First-principles data

CoAgAl (P3m1, No. 156) | EAM (force field) | Voigt–Reuss–Hill shear modulus 40.47 GPa | Hill-averaged Young's modulus 108.3 GPa | elastic constant C11 190.5 GPa | elastic constant C12 92.57 GPa | elastic constant C13 75.04 GPa | elastic constant C33 150.1 GPa
CaMgSn2Al (I-4m2, No. 119) | MACE-MPA-0 (machine-learned potential) | Voigt–Reuss–Hill shear modulus 4.97 GPa | Hill-averaged Young's modulus 14.29 GPa | elastic constant C11 56.51 GPa | elastic constant C12 27.10 GPa | elastic constant C13 30.01 GPa | elastic constant C33 58.90 GPa
MnC4N6 (P42/mnm) | DFT-PBEsol (remark: not the ground state) | Voigt–Reuss–Hill shear modulus 8.49 GPa | Hill-averaged Young's modulus 23.32 GPa | elastic constant C11 21.13 GPa | elastic constant C12 19.17 GPa | elastic constant C13 37.54 GPa | elastic constant C33 163.9 GPa
Sr6CTeCl6 (P4/mmm, No. 123) | DFT-r2SCAN | Voigt–Reuss–Hill shear modulus 20.17 GPa | Hill-averaged Young's modulus 50.38 GPa | elastic constant C11 80.46 GPa | elastic constant C12 8.86 GPa | elastic constant C13 10.39 GPa | elastic constant C33 81.19 GPa